Computed values

| Formula | Space group | System | Method | Remark | Result |
|---|---|---|---|---|---|
| Ba2Rh | P-3m1 | (11-20) surface, 8.8 Å film | HISS | - | theoretical Eg 0.00 eV |
| layered perovskite strontium orthotitanate(100) surface | - | 5.8 Å thick | hybrid DFT (HSE06) | - | theoretical smallest direct gap 3.551 eV |
| orthorhombic Sn5Si7 | Pmm2 | neutral missing Si atom (V_Si) (site 4 of 7), 24 atoms per supercell | DFT-PBEsol | - | total spin moment per cell 0.084 μB; maximum local spin moment 0.008 μB |
| tetragonal LaCoIn5 | P4/mmm | Zr at the La position (Zr_La), 1 out of 4 | DFT (r2SCAN) | - | unit cell dimension a 4.587 Å; lattice parameter c 7.574 Å; ⟨d⟩ from the doped site to its 12 NNs 3.202 Å; relative change in volume per atom -2.857 % |
| monoclinic In2Ga2Se3Te | Pm | - | AK13 | - | direction-averaged optical dielectric constant 6.433; direction-averaged n(0) 2.536 |
| hexagonal BaAuCu | P-6m2 | neutral antisite Au on the Cu sublattice (Au_Cu), 24 atoms per supercell | r²SCAN+SOC | doubtful | density of states within about 0.4 eV of the Fermi energy 0.396 states/eV per atom |
| monoclinic Ta2Nb2As5P3 | Cm | neutral antisite As on the Ta sublattice (As_Ta) (next to 4 As, 1 Nb, 4 P and 2 Ta), 36-atom cell, chemical potentials of the pure elements | hybrid DFT (HSE06) | - | E_f 4.92 eV |
| delafossite CuGaO2 | R-3m | Mo substituting for Ga, 14.3% Mo | GAM | - | theoretical HOMO-LUMO gap 0.254 eV |